{"compound": "Al₃SbBr₆", "space_group": "No. 173", "system": "aluminum-site beryllium (Be_Al)", "method": "the study of a defect (r2SCAN+rVV10, along one configuration coordinate)", "room-temperature width of the acceptor's emission band [eV]": 0.59, "defect's Huang-Rhys factor": 36.6}
{"compound": "Cu2AsSe3", "space_group": "Fdd2", "method": "r2SCAN", "magnetic moment [μB per atom]": 0.0}
{"compound": "Lu₃TaO₇", "space_group": "No. 20", "method": "r2SCANh", "magnetic moment [μB per atom]": 0.0}
{"compound": "LiCd₂InS₄", "space_group": "No. 12", "method": "HSE06+D3", "magnetic moment [μB per atom]": 0.0}
{"compound": "Ta₃V₆Hg₂B₁₆", "space_group": "No. 71", "method": "r2SCAN", "density [g/cm³]": 9.21, "energy above competing phases [meV/atom]": 107, "cohesive energy [eV/atom]": 6.26, "states at Fermi level [per eV per atom]": 0.36}
{"compound": "Mg2WMoN4", "space_group": "Pbcm", "method": "r2SCAN", "magnetic moment [μB per atom]": 0.0}
{"compound": "Co₂HfGe", "space_group": "No. 194", "method": "r2SCAN", "magnetic moment [μB per atom]": 0.0}
{"compound": "RbGdSi(CN₂)₄", "space_group": "No. 82", "method": "r2SCAN+rVV10", "remark": "the magnetic order is undecided", "largest atomic moment [μB]": 6.90, "magnetisation [T]": 0.36, "lead of parallel spins over the best other order [meV per magnetic atom]": 0.0}
{"compound": "Ti₃WC₄(101̄7) slab", "space_group": "No. 166", "method": "r2SCAN", "surface energy [J/m²]": 2.6}
{"compound": "A15 Mo3Sn", "space_group": "Pm-3n", "system": "(110) surface", "method": "PBEsol", "surface energy [J/m²]": 2.5}
{"compound": "MgAl2SnP4", "space_group": "Pc", "method": "derived from HSE06, and from the study of doping limits (r2SCAN, against HSE06's band edges)", "span between the two doping limits [eV]": 0.70}
{"compound": "LiGdGe30Te24Se8", "space_group": "P1", "method": "r2SCAN+rVV10", "bulk modulus [GPa]": 38}